Computed values

clean (111) surface of rhodium, surface Rh atom (bonded to 9 Rh, and to C and Co of the adsorbate; 0.1 Å above the adsorbate-free surface's top heavy atom) beside the adsorbed product of the step CoCp(CO)2 → Co(C5H5)(CO)* + CO*, adsorbate coverage of 1.01 per nm²; PBEsol ΔSCF on r2SCAN+rVV10 geometries (remark: its lab check passed, but had no case like this; the product may have lower forms); Rh 3d5/2 core-electron binding energy (CEBE) from EF on a scale anchored to one measured line: 307.02 eV; EB(Rh 3d5/2) − EB(substrate Rh 3d5/2): -0.20 eV